Calculated properties

Formula, Symmetry, System, Functional, Remark, Result
a-SiO2 with an OH site density of 4.1 sites/nm², -, "tricarbonyl(2,3-dimethylbutadiene)ruthenium adsorbed on a full inhibitor layer of butylphosphonic acid (bound by BuPO3H2 + OH* → PC4H10O3* + H2O; 3.4 per nm²), less one molecule per cell,, 1.45 nm² supercell, gas pressure 10 Pa", transition-state theory on optB88-vdW//r2SCAN+rVV10, not checked against measurements; one patch of a glass that a learned potential made; the slab has a lower form; with estimated vibrations, "log10 of the equilibrium fractional coverage of the molecular (non-dissociated) precursor state at 250 °C, ignoring its reactions -4.2"
amorphous In-Ga-Zn oxide (In:Ga:Zn = 2:2:1), -, "In atom (neighbours O at 2.10, 2.14, 2.15, 2.20, 2.20 and 2.62 Å; nearest metal Zn at 3.20 Å; 4.19 Å from the defect) at interstitial H (charge 0; as H on metal; nearest metals In at 2.3 Å, Ga at 2.3 Å, In at 2.4 Å, Ga at 2.4 Å and Ga at 2.9 Å)", r²SCAN, a learned potential made the glass; this method's Ga and In couplings were 30 to 70% too small in two measured radicals; the isotropic part lacks core polarization; this form is never the stable one in HSE06, ¹¹⁵In isotropic hyperfine coupling constant 72.6 MHz; principal hyperfine parameter Aii of ¹¹⁵In (smallest in magnitude) 66.2 MHz; intermediate-magnitude principal value of the ¹¹⁵In hyperfine tensor 67.1 MHz; ¹¹⁵In A-tensor principal value (largest by absolute value) 84.4 MHz
the gas-phase reaction WCl5 + Si(OH)(CH3)(OSiH3)2 → W(OSi(CH3)(OSiH3)2)Cl4 + HCl, -, second reactant: a molecular model of a silanol beside a methyl; surface modeled: a low-k organosilicate, PBE0-D3(BJ)//ωB97X-D3(BJ), not checked against measurements; strong spin-orbit coupling is left out, enthalpy change of the reaction at 298 K -55.0 kJ/mol
dimerized Si0.5Ge0.5(100)-(2×1) with all dimer atoms singly capped by chlorine, -, "etch step Cl2(g) → Cl (on the site's neighbour Ge and the site's own Ge) + Cl (on the site's own Ge), with the surface's Ge-Ge parted (the first reaction of Cl2 near the Ge-Si back bond of (*Ge)(*Si)GeCl2; once the site has reacted with 1 Cl2), at a site with one Ge that starts bonded to Cl at 2.18, Cl at 2.27, Si at 2.44 and Ge at 2.52 Å, 1.22 nm² cell", transition-state theory on r2SCAN+rVV10, this method missed its lab check on barriers; another bond may react more easily; includes the strain of a crowded layer; one random arrangement of the alloy, "log₁₀[r(1 Torr, 25 °C)/s⁻¹] for reaction from the gas phase (r per free site) -4.2; log₁₀[r(1 Torr, 250 °C)/s⁻¹] for reaction from the gas phase (r per free site) -1.4; log₁₀[r(1 Torr, 600 °C)/s⁻¹] for reaction from the gas phase (r per free site) 0.2; log10(k/s⁻¹) for barrier crossing from the adsorbed state at 25 °C 2.3; log10(k/s⁻¹) for barrier crossing from the adsorbed state at 250 °C 6.4"
saddle point for the gas-phase BBr3 + HCOOH → BBr2OCHO + HBr protonolysis reaction, -, on the singlet potential energy surface, ωB97X-D3(BJ), -, length of the breaking B–Br bond 2.47 angstrom; B–Br Mayer BO (bond being broken) 0.50; length of the breaking H–O bond 1.44 angstrom; H–O Mayer BO (bond being broken) 0.23; d(B–O) of the forming bond 1.43 angstrom; Mayer bond order between the bond-forming B and O atoms 1.10
the aqueous cleavage of the Si-N bond of Si(NH2)3-NHSiF3 (a cluster model of silicon nitride) by acid hydrolysis with H3O⁺, -, "3 further explicit waters, etchant at 1 mol/L, associative path", ωB97M-V/SMD//B3LYP-D4, "this method missed its lab check; probably overstates the barrier, as another protonated group would leave first; ωB97M-V's Si-N barriers are far below those from measured etch rates", ΔG‡ component at 25 °C from the electronic energy in vacuum 144.5 kJ/mol; implicit solvation contribution to the free energy barrier at 25 °C -33.9 kJ/mol; zero-point energy contribution to the Gibbs free energy of activation at 25 °C -4.0 kJ/mol; thermal enthalpy correction to ΔG‡ (excluding ZPE) at 25 °C -3.5 kJ/mol; entropy term (-TΔS) of the free energy barrier at 25 °C 6.7 kJ/mol
gas-phase reaction HF + SiH(NH2)3 → H2 + SiF(NH2)3, -, second reactant: a molecular model of a hydride on nitride; surface modeled: silicon nitride, PW6B95-D3(BJ)//ωB97X-D3(BJ), not checked against measurements, enthalpy barrier at 298 K with respect to the free reactants on the singlet potential energy surface 74.5 kJ/mol
wurtzite-type GaN with zinc substituted on 8.33% and zirconium on 8.33% of the cation sites, -, "zero external stress, random alloy modelled by one Ga40Zn4Zr4N48 SQS, no domain walls", GGA-PBEsol, the same calculation in r2SCAN+rVV10 missed its lab check, "piezoelectric strain constant d33 5.3 pm/V; piezoelectric strain constant d31 -2.4 pm/V; piezoelectric strain constant d15 -3.7 pm/V; d33,f (clamped film, along c) 3.77 pm/V"
low-density amorphous InGaZnO4 (4.75 g/cm³), -, "O atom (bonded to 2 In and 1 Ga; 2.71 Å from the defect) at an O vacancy holding two H (charge +2; as one H on metal and a hydroxyl; the missing O was bonded to 2 In and 1 Ga; nearest metals Ga at 1.7 Å, In at 2.0 Å, In at 2.4 Å, Ga at 3.3 Å and Zn at 3.8 Å)", r²SCAN, such values missed their lab check; a learned potential made the glass, ¹⁷O C_Q 5.27 MHz; quadrupole asymmetry parameter η 0.43
single Al atom adsorbed on the Cu(111) surface at a biaxial tensile strain of 1.5%, -, -, r2SCAN+rVV10, not checked against measurements, activation energy for adatom hopping along the easiest direction 0.047 eV
cubic TiN, Fm-3m, "one B atom captured by the N monovacancy, B coordinated by 6 Ti, vacancy formation energy included, B from B2H6 releasing H2, removed N referenced to elemental N", r²SCAN, not checked against measurements, heat of solution without zero-point correction 2.70 eV; E_sol (with ZPE) 2.39 eV
"MoSe2 (3 layers, stacked AbA BcB CaC)", -, "stacking listed bottom to top, anions in uppercase, symmetric dual-gate doping, electronic temperature 300 K, fixed atomic positions", r2SCAN+rVV10, not checked against measurements, fraction of carriers in layer 1 from the bottom at a hole density of 0.3×10¹³ cm⁻² 0.15; fraction of carriers in layer 2 from the bottom at a hole density of 0.3×10¹³ cm⁻² 0.57; fraction of carriers in layer 3 from the bottom at a hole density of 0.3×10¹³ cm⁻² 0.28; proportion of carriers residing in layer 1 from the bottom for a total sheet electron density of 0.3×10¹³ cm⁻² 0.41; proportion of carriers residing in layer 2 from the bottom for a total sheet electron density of 0.3×10¹³ cm⁻² 0.43; proportion of carriers residing in layer 3 from the bottom for a total sheet electron density of 0.3×10¹³ cm⁻² 0.16
the reaction NH3* + O* → NH2* + OH* on Co(0001), -, -, rev-vdW-DF2, not checked against measurements, reaction energy with each species adsorbed separately 0.24 eV
gaseous AlH2(OH), -, name: dihydrido(hydroxo)aluminium, binary-encounter-Bethe (BEB) theory on Hartree-Fock orbitals with an ωB97M-V threshold, not checked against measurements, Maxwellian electron-impact ionization rate coefficient at Te = 2 eV 1e-16 m³/s; Maxwellian electron-impact ionization rate coefficient at Te = 3 eV 9.7e-16 m³/s; Maxwellian electron-impact ionization rate coefficient at Te = 5 eV 7e-15 m³/s; Maxwellian electron-impact ionization rate coefficient at Te = 10 eV 3.8e-14 m³/s
an isolated pair of neutral Cr and Lu atoms, -, "lowest electronic state found, relative to the separate atoms", scalar-relativistic ωB97M-V, not checked against measurements, two-body interaction energy at 0.3 Å separation 9456.4 eV; two-body interaction energy at 0.35 Å separation 6283.2 eV; two-body interaction energy at 0.4 Å separation 4259.0 eV; two-body interaction energy at 0.45 Å separation 2948.5 eV; two-body interaction energy at 0.5 Å separation 2095.2 eV; two-body interaction energy at 0.6 Å separation 1127.6 eV
the reaction Ta(CH3O)4* → Ta(CH3O)3* + CH3O* on Al-terminated Al3Ta(110), -, -, rev-vdW-DF2, this method puts whole depositions too far uphill, reaction energy with each species adsorbed separately 0.37 eV
"CH2CH* → CH2* + CH* step on Si-terminated RhSi(011), MnP prototype, with b < a < c", -, -, rev-vdW-DF2, -, "breaking C–C bond length in the transition state 2.06 angstrom; transition-state imaginary-mode wavenumber with immobile slab atoms, sign dropped 397 cm-1; net atomic Bader charges summed over the adsorbate in the transition state -1.51 e; ZPE(TS) − ZPE(reactant state) -0.07 eV"
gas-phase reaction Sc(OiPr)3 + NH3 → Sc(NH2)(OiPr)2 + iPrOH, -, -, transition-state theory on ωB97M-V//PBE0-D3(BJ), not checked against measurements; the saddle lies below the separated products; the reactants first form a complex; the barrier from the reactants' complex may be much higher, log10 of the reaction frequency per molecule (s⁻¹) in 100 Pa of co-reactant at 200 °C 0.2; log10 of the reaction frequency per molecule (s⁻¹) in 100 Pa of co-reactant at 300 °C 1.7; log10 of the reaction frequency per molecule (s⁻¹) in 100 Pa of co-reactant at 400 °C 2.7
the reaction NO* → N* + O* on Co/Si-terminated CoSi2(110), -, -, harmonic transition-state theory on RPBE//rev-vdW-DF2, -, "base-10 logarithm of the forward reaction rate constant in s⁻¹ at 200 °C 5.6; base-10 logarithm of the forward reaction rate constant in s⁻¹ at 300 °C 6.7; base-10 logarithm of the forward reaction rate constant in s⁻¹ at 400 °C 7.5; log10 of the site-normalized backward rate constant in s⁻¹ at unit coverages, 300 °C -13.2"
amorphous In-Ga-Zn-O (In:Ga:Zn = 5:1:3), -, "Zn atom (bonded to 5 O; to 6 O without the defect; 3.69 Å from the defect) at interstitial H (charge -1; as a hydroxyl; nearest metals In at 2.5 Å, In at 2.6 Å, In at 2.6 Å, In at 2.7 Å and Zn at 3.4 Å)", HSE06 on r2SCAN geometries, "such values missed their lab check; a learned potential made the glass; it may ionize in a larger cell; metals trap two of the electrons, and in HSE06 such forms are almost never as stable as charge +1; includes a lasting rearrangement of the glass", ⁶⁷Zn NQCC (C_Q) 24.0 MHz
trigonal Ta2N, P-31m, Si_i center, optB86b-vdW on r2SCAN geometries, not checked against measurements; it pushes an atom of N off its site, Si defect formation energy (reference: elemental bulk Si) 4.20 eV
CH3C(CH)OH adsorbed on Ru(10-15), -, -, RPBE//rev-vdW-DF2, the same calculation in rev-vdW-DF2 missed its lab check, "formation energy relative to CH4(g), H2O(g) and H2(g) 3.29 eV"
short-circuited Mo(110)/Pca2_1-Hf0.5Zr0.5O2(001)/Mo(110) heterostructure, -, "8 cation planes thick, ordered alloy, bcc Mo strained to fit the film, abrupt single-domain model, polarization counted from cubic fluorite, with 1/2 N added for each outermost cation at its top interface, polarized away from the top interface, at the interface that the polarization points toward", r2SCAN+rVV10, not checked against measurements, Zr(film)–Mo(electrode) contacts per unit interface area 13.9 per nm²; smallest interatomic separation between film-side Zr and electrode-side Mo 2.80 angstrom; average Zr(film)–Mo(electrode) contact distance 3.19 angstrom
attack of OH⁻ in water that cleaves the Si–N bond at the SiH-NH corner of a Si4(NH)6 cage (a model of silicon nitride with the other corners H-capped), -, "3 added explicit waters, c(etchant) = 1 mol/L, along the associative path", ωB97M-V/SMD//B3LYP-D4, this method missed its lab check; ωB97M-V's Si-N barriers are far below those from measured etch rates, ΔG‡ component at 25 °C from the electronic energy in vacuum -89.3 kJ/mol; implicit solvation contribution to the free energy barrier at 25 °C 58.4 kJ/mol; zero-point energy contribution to the Gibbs free energy of activation at 25 °C 16.8 kJ/mol; thermal enthalpy correction to ΔG‡ (excluding ZPE) at 25 °C -4.1 kJ/mol; entropy term (-TΔS) of the free energy barrier at 25 °C 63.3 kJ/mol